Simulation summary

| Compound | Space group | System | Theory | Remark | Conduction-band effective mass [m₀] |
|---|---|---|---|---|---|
| Cs2KRbMg2Cd2Sb4 | Fmm2 | uniaxial [100] strain of -1.2% | DFT-PBEsol | doubtful: the gap is so narrow that the bands may be inverted | 0.13 |
| ZrSnSe2S2 | P-4 | at 6 GPa | DFT-r2SCAN | - | 0.50 |
| rhombohedral perovskite KNbO3 | - | (11-20) in-plane biaxial strain of -3% | r²SCAN+D3(BJ) | - | 0.47 |
| C22H12Se4 | P-1 | - | DFT (LDA) | - | 1.94 |
| CaAl2S4 | I422 | -1.6% uniaxial strain along [100] | DFT (LDA) | - | 0.47 |
| lutetium indium sulfide (LuInS3) | Cmc2_1 | - | BLYP+D3(BJ) | - | 0.67 |
| Sr3Al2O6 | I4/mmm | - | LAK | - | 0.64 |
| C5H5Cl3Ti | P2_1/m | - | HSE06+D3(BJ) | doubtful | 3.74 |
| cesium magnesium cadmium arsenide (CsMg2Cd2As3) | P4mm | - | v2-sregTM | doubtful | 0.36 |
| LiGe2P3 | Cc | - | DFT-HSE06 | - | 0.24 |
| potassium lithium manganese oxide (KLiMnO2) | C2/m | magnetic ordering: ferromagnetic | HISS | - | 0.48 |
| Cu2ScInO4 | R-3m | - | DFT-r2SCAN | - | 0.64 |
| Sr6SbP5 | P31m | - | DFT-PBEsol | doubtful: the gap is so narrow that the bands may be inverted | 0.27 |
| SbPbF7 | P-1 | - | rVV10 | - | 1.21 |
| C16H12N2O8PtS4 | P-1 | under 8 GPa pressure | rVV10 | - | 1.10 |
| ruthenium gold fluoride (RuAuF6) | R-3m | - | DFT-r2SCAN | doubtful | 2.41 |